[DD-RSH-CAM, as a correction to r2SCAN] (001)-oriented tetragonal Ba3In2O6 surface [I4/mmm, No. 139]: electron affinity by DD-RSH-CAM = 2.47 eV, ionisation energy by DD-RSH-CAM at the most stable face = 5.63 eV
[DD-RSH-CAM, as a correction to r2SCAN+rVV10] (110)-oriented tetragonal Ga2SiTe surface [I-42d, No. 122]: electron affinity by DD-RSH-CAM = 3.65 eV, ionisation energy by DD-RSH-CAM at the most stable face = 5.04 eV
[DD-RSH-CAM, as a correction to r2SCAN] Pb2O3 [P21/c], (100) surface: electron affinity by DD-RSH-CAM = 3.67 eV, ionisation energy by DD-RSH-CAM at the most stable face = 6.19 eV
[DD-RSH-CAM, as a correction to r2SCAN+rVV10] (100)-oriented monoclinic MgSnF4 surface [C2, No. 5]: electron affinity by DD-RSH-CAM = 1.53 eV, ionisation energy by DD-RSH-CAM at the most stable face = 7.71 eV
[DD-RSH-CAM, as a correction to r2SCAN+rVV10] (101)-oriented tetragonal Ag2InBS4 surface [I-4, No. 82] (remark: from the mean of two faces 0.3 eV apart): electron affinity by DD-RSH-CAM = 3.92 eV, ionisation energy by DD-RSH-CAM at the most stable face = 6.48 eV
[DD-RSH-CAM, as a correction to r2SCAN+rVV10] (001)-oriented monoclinic ordered In0.125Ga0.875N surface [Cm, No. 8] (remark: from the mean of two faces 0.7 eV apart): electron affinity by DD-RSH-CAM = 3.26 eV, ionisation energy by DD-RSH-CAM at the most stable face = 6.37 eV
[DD-RSH-CAM, as a correction to r2SCAN+rVV10] (010)-oriented orthorhombic MgGeN2 surface [Pna21, No. 33]: electron affinity by DD-RSH-CAM = 2.01 eV, ionisation energy by DD-RSH-CAM at the most stable face = 6.90 eV
[DD-RSH-CAM, as a correction to r2SCAN] 8H-SiC [P63mc], (11-20) surface: electron affinity by DD-RSH-CAM = 3.74 eV, ionisation energy by DD-RSH-CAM at the most stable face = 6.62 eV [measured: SiC (6H, P63mc): electron affinity 3.8 eV; SiC (phase not stated): ionisation energy 6.5 eV (approximate value)]
[DD-RSH-CAM, as a correction to r2SCAN+rVV10] wurtzite MgS [P63mc], (10-10) surface (remark: about 0.3 eV less on a face of like energy): electron affinity by DD-RSH-CAM = 2.17 eV, ionisation energy by DD-RSH-CAM at the most stable face = 7.94 eV
[DD-RSH-CAM, as a correction to r2SCAN] (100)-oriented cubic In2Sn2O7 surface [Fd-3m, No. 227] (remark: a learned potential puts a cut that couldn't be used 0.48 J/m² lower; the crystal distorts in a learned potential): electron affinity by DD-RSH-CAM = 4.93 eV, ionisation energy by DD-RSH-CAM at the most stable face = 7.91 eV
[DD-RSH-CAM, as a correction to r2SCAN] (001)-oriented orthorhombic KPO3 surface [Pnma, No. 62] (remark: the crystal distorts in a learned potential): electron affinity by DD-RSH-CAM = -0.40 eV, ionisation energy by DD-RSH-CAM at the most stable face = 9.71 eV
[DD-RSH-CAM, as a correction to r2SCAN] Sr3Ga2O6 [I4/mmm], (001) surface: electron affinity by DD-RSH-CAM = 1.68 eV, ionisation energy by DD-RSH-CAM at the most stable face = 6.01 eV
[DD-RSH-CAM, as a correction to r2SCAN+rVV10] (0001)-oriented rhombohedral Sn2O3 surface [R-3, No. 148]: electron affinity by DD-RSH-CAM = 2.03 eV, ionisation energy by DD-RSH-CAM at the most stable face = 5.90 eV
[DD-RSH-CAM, as a correction to r2SCAN+rVV10] (001)-oriented monoclinic CsHg2Br5 surface [P21/m, No. 11] (remark: about 0.3 eV more on a face of like energy): electron affinity by DD-RSH-CAM = 3.68 eV, ionisation energy by DD-RSH-CAM at the most stable face = 7.86 eV
[DD-RSH-CAM, as a correction to r2SCAN] (110)-oriented tetragonal Al2SiTe surface [I-42d, No. 122]: electron affinity by DD-RSH-CAM = 3.67 eV, ionisation energy by DD-RSH-CAM at the most stable face = 5.33 eV
[DD-RSH-CAM, as a correction to r2SCAN+rVV10] (010)-oriented orthorhombic ordered Mg0.5Zn0.5Te surface [Pmn21, No. 31]: electron affinity by DD-RSH-CAM = 3.09 eV, ionisation energy by DD-RSH-CAM at the most stable face = 6.37 eV
[DD-RSH-CAM, as a correction to r2SCAN] (010)-oriented triclinic Li4P2O7 surface [P-1, No. 2]: electron affinity by DD-RSH-CAM = -0.80 eV, ionisation energy by DD-RSH-CAM at the most stable face = 10.01 eV
[DD-RSH-CAM, as a correction to r2SCAN] wurtzite CdSe [P63mc], (10-10) surface: electron affinity by DD-RSH-CAM = 4.56 eV, ionisation energy by DD-RSH-CAM at the most stable face = 6.62 eV [measured: CdSe (P63mc): ionisation energy 6.65 eV; CdSe (wurtzite, P63mc): electron affinity 4.95 eV (300 K)]
[DD-RSH-CAM, as a correction to r2SCAN] (001)-oriented orthorhombic Sr2Ge surface (remark: about 0.3 eV less on a face of like energy): electron affinity by DD-RSH-CAM = 1.79 eV, ionisation energy by DD-RSH-CAM at the most stable face = 2.54 eV
[DD-RSH-CAM, as a correction to r2SCAN] (110)-oriented AlAs surface: electron affinity by DD-RSH-CAM = 3.61 eV, ionisation energy by DD-RSH-CAM at the most stable face = 5.86 eV [measured: AlAs (F-43m): ionisation energy 6 eV; AlAs (zincblende, F-43m): electron affinity 3.5 eV (298 K)]
[DD-RSH-CAM, as a correction to r2SCAN+rVV10] (010)-oriented monoclinic B4C surface [Cm, No. 8] (remark: a learned potential puts a cut that couldn't be used 0.47 J/m² lower): electron affinity by DD-RSH-CAM = 2.24 eV, ionisation energy by DD-RSH-CAM at the most stable face = 6.26 eV
[DD-RSH-CAM, as a correction to r2SCAN+rVV10] BiHg4S2Cl5 [P21], (10-1) surface (remark: about 0.4 eV more on a face of like energy): electron affinity by DD-RSH-CAM = 3.55 eV, ionisation energy by DD-RSH-CAM at the most stable face = 7.35 eV
[DD-RSH-CAM, as a correction to r2SCAN+rVV10] (11-20)-oriented rhombohedral HgGa4Sb4Te surface [R3m, No. 160]: electron affinity by DD-RSH-CAM = 4.10 eV, ionisation energy by DD-RSH-CAM at the most stable face = 4.78 eV
[DD-RSH-CAM, as a correction to r2SCAN+rVV10] (11-20)-oriented rhombohedral ordered Ga0.5Al0.5Sb surface [R3m, No. 160]: electron affinity by DD-RSH-CAM = 3.82 eV, ionisation energy by DD-RSH-CAM at the most stable face = 4.98 eV